| compound | symmetry | case | method | remark | result |
|---|---|---|---|---|---|
| AgCu3In | P-1, No. 2 | - | GGA-PBEsol | - | electronic DOS in a window of about ±0.4 eV centered on the Fermi energy 0.300 states/eV per atom |
| Hf3Ge2 | P4/mbm, No. 127 | Bi at the Hf position (Bi_Hf) (4-fold site), site fraction 1/18 | rev-vdW-DF2 | - | electronic DOS in a window of about ±0.4 eV centered on the Fermi energy 0.580 states/eV per atom |
| Ba3Au2Zn2P4 | P-3m1, No. 164 | - | WC | - | electronic DOS in a window of about ±0.4 eV centered on the Fermi energy 0.158 states/eV per atom |
| HfTiN2 | P6_3/mmc, No. 194 | - | WC | - | electronic DOS in a window of about ±0.4 eV centered on the Fermi energy 0.144 states/eV per atom |
| Mn2Fe9Co5 | P4/mmm, No. 123 | - | BEEF-vdW | - | electronic DOS in a window of about ±0.4 eV centered on the Fermi energy 0.815 states/eV per atom; spin polarisation near the Fermi level 6.72 %; largest atomic spin magnetic moment 2.533 μB |
| VCo3 | Pm-3m | W substituting for Co, 1 in 24 | N12 | - | electronic DOS in a window of about ±0.4 eV centered on the Fermi energy 1.064 states/eV per atom |
| Mg6Y6Rh2Ag2ZnAu | P-6, No. 174 | - | r²SCAN | - | electronic DOS in a window of about ±0.4 eV centered on the Fermi energy 0.705 states/eV per atom; ΔH_mix relative to Mg3Y3RhAgZn (P-6) and Mg3Y3RhAgAu (P-6) 2.904 meV per atom |
| Hf3Si | Pm-3n, No. 223 | Sc at the Hf position (Sc_Hf), site fraction 1/24 | r²SCAN | - | electronic DOS in a window of about ±0.4 eV centered on the Fermi energy 1.011 states/eV per atom |
| Mo3Rh5 | Amm2, No. 38 | - | r²SCAN | - | electronic DOS in a window of about ±0.4 eV centered on the Fermi energy 0.757 states/eV per atom |
| Y4PtGa12 | Im-3m, No. 229 | Ge at the Ga position (Ge_Ga) (9-fold site), site fraction 1/24 | r2SCAN+SOC | doubtful | electronic DOS in a window of about ±0.4 eV centered on the Fermi energy 0.273 states/eV per atom |
| Sc3ZrO | Cm, No. 8 | neutral O vacancy (V_O) (next to 6 Sc), 30 atoms per supercell | HSE | - | electronic DOS in a window of about ±0.4 eV centered on the Fermi energy 0.795 states/eV per atom |
| YMn2B2 | I4/mmm, No. 139 | - | LDA | - | electronic DOS in a window of about ±0.4 eV centered on the Fermi energy 0.686 states/eV per atom; spin polarisation near the Fermi level 4.72 %; largest atomic spin magnetic moment 1.874 μB |
| Ag8Cu | P-31m, No. 162 | - | r²SCAN | doubtful | electronic DOS in a window of about ±0.4 eV centered on the Fermi energy 0.288 states/eV per atom |
| Ru | R-3m, No. 166 | neutral vacancy (V_Ru) (site 2 of 2), 36 atoms per supercell | r²SCAN | - | electronic DOS in a window of about ±0.4 eV centered on the Fermi energy 0.897 states/eV per atom |
| Ti4AlSiC2 | P-6m2, No. 187 | neutral Ti vacancy (V_Ti) (site 1 of 2), 32 atoms per supercell | mBEEF | - | electronic DOS in a window of about ±0.4 eV centered on the Fermi energy 0.405 states/eV per atom |
| CaMg6Cu6 | C2/m | - | r²SCAN | - | electronic DOS in a window of about ±0.4 eV centered on the Fermi energy 0.394 states/eV per atom |
| Zr2GaSb3 | P-4m2, No. 115 | Nb at the Zr position (Nb_Zr), site fraction 1/8 | r²SCAN | - | electronic DOS in a window of about ±0.4 eV centered on the Fermi energy 0.337 states/eV per atom |
| hexagonal Ti3Sn | - | - | LDA | - | electronic DOS in a window of about ±0.4 eV centered on the Fermi energy 1.274 states/eV per atom |
| Ni2AgIn3 | Cmmm, No. 65 | Zn at the Ag position (Zn_Ag), site fraction 1/6 | r²SCAN | - | electronic DOS in a window of about ±0.4 eV centered on the Fermi energy 0.430 states/eV per atom |
| Mg2AuIn | P4/mmm | - | HSE | - | electronic DOS in a window of about ±0.4 eV centered on the Fermi energy 0.311 states/eV per atom |
| Ca5Mg | P-62m | neutral Mg vacancy, 36-atom cell | r²SCAN | - | electronic DOS in a window of about ±0.4 eV centered on the Fermi energy 1.068 states/eV per atom |
| Ti5Si3 | P6_3/mcm, No. 193 | Pt at the Ti position (Pt_Ti) (15-fold site), site fraction 1/20 | GGA-PBEsol | - | electronic DOS in a window of about ±0.4 eV centered on the Fermi energy 0.735 states/eV per atom |
| ScVSb | Pnma, No. 62 | - | r²SCAN | - | electronic DOS in a window of about ±0.4 eV centered on the Fermi energy 0.609 states/eV per atom |
| A15 Ta3Sn | - | Cu at the Sn position (Cu_Sn), site fraction 1/8 | GGA-PBEsol | - | electronic DOS in a window of about ±0.4 eV centered on the Fermi energy 1.066 states/eV per atom |